DFT results

formula & symmetry & method & result \\
\hline
AgBa$_{2}$TeO$_{6}$ & I4/m & r2SCAN & mean Ag Bader volume 14.6 Å3; mean Ba Bader volume 22.5 Å3; mean Te Bader volume 8.5 Å3; mean O Bader volume 13.2 Å3 \\
In$_{6}$PdSr$_{2}$ & P-3m1 & r2SCAN & mean Sr Bader volume 20.5 Å3; mean Pd Bader volume 24.7 Å3; mean In Bader volume 28.5 Å3 \\
In$_{3}$SI$_{7}$ & P3m1 & r²SCAN+rVV10 & mean In Bader volume 17.3 Å3; mean S Bader volume 31.9 Å3; mean I Bader volume 44.1 Å3 \\
ZnTi2Sn2O7 & C2/c & r²SCAN+rVV10 & mean Zn Bader volume 10.6 Å3; mean Ti Bader volume 8.4 Å3; mean Sn Bader volume 24.5 Å3; mean O Bader volume 15.9 Å3 \\
FeMnBr$_{4}$ & C2/m & r²SCAN+U+rVV10 & mean Mn Bader volume 12.0 Å3; mean Fe Bader volume 11.9 Å3; mean Br Bader volume 33.3 Å3 \\
Bi$_{2}$Ba$_{3}$O$_{8}$ & R-3m & r2SCAN & mean Ba Bader volume 24.4 Å3; mean Bi Bader volume 16.9 Å3; mean O Bader volume 16.8 Å3 \\
CaYbPBr & R3m & r²SCAN+rVV10 & mean Ca Bader volume 14.2 Å3; mean Yb Bader volume 17.2 Å3; mean P Bader volume 35.0 Å3; mean Br Bader volume 35.9 Å3 \\
ZrMg$_{2}$ & Cmcm & r2SCAN & mean Mg Bader volume 16.2 Å3; mean Zr Bader volume 35.3 Å3 \\
CsRbLiI3 & Cmcm & r²SCAN+rVV10 & mean Cs Bader volume 41.4 Å3; mean Rb Bader volume 29.6 Å3; mean Li Bader volume 4.1 Å3; mean I Bader volume 57.7 Å3 \\
MoWSe$_{2}$S$_{2}$ & P3m1 & r²SCAN+rVV10 & mean W Bader volume 13.5 Å3; mean Mo Bader volume 13.1 Å3; mean Se Bader volume 23.2 Å3; mean S Bader volume 21.5 Å3 \\
Sc4Ni3Pt2 & C2/m & r2SCAN & mean Sc Bader volume 10.7 Å3; mean Ni Bader volume 16.8 Å3; mean Pt Bader volume 26.6 Å3 \\
Zn$_{2}$CaSr & P4/mmm & r2SCAN & mean Sr Bader volume 21.0 Å3; mean Ca Bader volume 16.4 Å3; mean Zn Bader volume 35.0 Å3 \\